Computed values

PET-OMat-S+D3(BJ) (machine-learned potential) gives Zn2TeS (P-4m2) a ZnS–ZnTe mixing energy (F4̄3m endmembers as reference) of 58.92 meV/atom.
optB88-vdW predicts that Zn4TeS3 (P-43m) has a ZnS–ZnTe mixing energy (F4̄3m endmembers as reference) of 53.17 meV/atom.